[HSE06] wurtzite AlN [P6_3mc], O_N–Zr_Al complex, charge 0, spin 1, about Cs symmetry, nucleus: Al with 4 N at 1.87 to 1.91 Å, 2.9 Å from the atom with the most spin, mean of 2 alike (remark: the ground state is unsure): e²qQ/h of ²⁷Al = -2.48 MHz, quadrupolar asymmetry parameter η_Q = 0.05, Voronoi atomic spin population ρ = 0.049 electrons, l = 0 projected spin population in the atom's PAW sphere = 0.001 electrons, site-projected net spin of p character (PAW sphere) = 0.001 electrons, d contribution to the site's PAW-sphere spin magnetisation = 0.009 electrons